Computed values

* cobalt digermanide(100) (C2/m), 7.2 Å film: HISS electronic DOS in a window of about ±0.2 eV centered on the Fermi energy 0.300 states/eV per atom